DFT results

Calculations on an Ag substitutional on C in Si2CN4 (space group Aea2) with r²SCAN yield a distance from the Ag atom to its nearest neighbour, N (charge -3) of 2.07 Å and a displacement of the Ag atom from the lattice site (charge -3) of 0.79 Å.